Computed values

We ran r2SCAN on an In atom (bonded to 6 O; 2.83 Å from the defect) at interstitial H (charge -1; as a hydroxyl; nearest metals Ga at 2.4 Å, Zn at 2.6 Å, In at 2.8 Å, Ga at 3.1 Å and Zn at 3.3 Å) in amorphous InGaZnO4 (remark: not checked against measurements; a learned potential made the glass; metals trap two of the electrons, and in HSE06 such forms are almost never as stable as charge +1; includes a lasting rearrangement of the glass; without the cell's charged background, about 0.2 eV higher per unit of positive charge; with the core hole its sign may differ) and found that its ΔE<sub>B</sub>(In 1s, initial state) with respect to the pristine-film In average is 0.10 eV and its change in the atom's initial-state In 1s binding energy on introducing the defect is -0.06 eV.